Zr3O2 (space group R-3c), (10-11) surface, 9.2 Å film / r2SCAN+D3(BJ) / work function Φ: 2.92 eV
fluorite-type cobalt disilicide (space group Fm-3m, No. 225) / vdW-DF3-opt2 / electronic density of states near the Fermi level (within about 0.4 eV): 0.378 states/eV per atom
Sn2GeSi (space group Pm), (010) surface, 14.8 Å film, hydrogen-capped / r2SCAN / excess energy per unit surface area vs. the bulk and free H2 molecules: 0.253 J/m2
CoPt2Al4 (space group R-3m), (10-11) surface, 10.7 Å film / HSE06 (remark: doubtful: it includes the strain energy of another functional's geometry) / γ_surf: 1.98 J/m2
Au2YSi2 (space group I4/mmm, No. 139), Ge_{Si} defect, sublattice concentration 1/10 / PET-MAD-S 1.6 (machine-learned potential) / ΔE_sub: 0.28 eV
Rb2AgCl7 (space group C2/m) / LDA / me*: 1.60 mₑ
Hf5Te4 (space group I4/m), La substituting for Hf (13-fold site), 20% La / r2SCAN+SOC / electronic density of states near the Fermi level (within about 0.4 eV): 0.740 states/eV per atom
V3Mo2Ru (space group Cmmm), (010) surface, 19.2 Å film / r2SCAN+D3(BJ)-ATM / work function Φ: 4.57 eV
L21 AlRu2Nb, Li_{Nb} defect, 12.5% Li doping / PBEsol / electronic density of states near the Fermi level (within about 0.4 eV): 0.446 states/eV per atom
Rb2P3 (space group Fmmm, No. 69), neutral V_{Rb} defect (10-fold site), 30-site supercell / r2SCAN (remark: doubtful: the moment doesn't fit the electron count, so bands are partly filled on this k-mesh) / theoretical largest eigenvalue gap in the neighborhood of the Fermi level: 0.859 eV / theoretical HOMO-LUMO energy gap ΔEHL: 0.000 eV
VMo2WS8 (space group P3m1, No. 156), As_{S} defect (site 4 of 8), sublattice concentration 1/24 / HSE06+D3(BJ) / total spin magnetic moment of the cell: 2.991 μB / largest local magnetic moment (spin contribution): 0.976 μB
zinc diphosphide (space group Pna21, No. 33), (100) surface plane, slab thickness = 18.4 Å / PBEsol / E_vac − E_VBM: 5.05 eV
PdCaAs2 (space group P21/m, No. 11), neutral V_{Ca} defect, relative to the pure elements, supercell of 32 atoms / PBEsol (remark: doubtful) / E_form: 3.47 eV
Al4PtCo2Ru (space group R-3m, No. 166) / HSE06 / theoretical VBM–CBM gap: 0.00 eV
Mg4RhAu2Ag (space group R-3m), Sn substituting for Mg (next to 3 Ag, 4 Au, 6 Mg and 1 Rh), 1 in 16 / HSE06 (remark: doubtful) / ΔE_sub: 0.47 eV
ordered Cd0.5Zn0.5Se (space group I-42d, No. 122), neutral Zn_{Cd} defect, relative to the pure elements, supercell of 32 atoms / r2SCAN / E_form: -0.05 eV